Crystal	System	Functional	Remark	Result
gaseous Ru(chd)(CO)3	name: tricarbonyl(1,3-cyclohexadiene)ruthenium	ωB97M-V//ωB97X-D3(BJ)	-	proportion of Ru 4d character in the extra electron's orbital at the rearranged anion geometry 39 %; proportion of C 2p character in the extra electron's orbital at the rearranged anion geometry 28 %; proportion of C 2s character in the extra electron's orbital at the rearranged anion geometry 13 %; proportion of O 2p character in the extra electron's orbital at the rearranged anion geometry 9 %; added-electron MO fraction not in occupied free-atom subshells, rearranged anion 8 %; RMS radius of the excess-electron orbital in the rearranged anion 2.0 Å
bare Co(0001) slab	surface Co atom (bonded to H and 9 Co; level with the adsorbate-free surface's top heavy atom; one of 4 alike) beside reacted SiH3(NiPr2) (split into C6H15NSi (on Co) and 2 × H (on Co)), adsorbed at an areal density of 1.19/nm²	PBEsol ΔSCF on r2SCAN+rVV10 geometries	its lab check passed, but had no case like this; its calibration, in a metal, may not carry over; other products may be lower; about the mean of a spin-split line	Fermi-referenced Co 2p3/2 XPS binding energy calibrated to a single measured peak 778.23 eV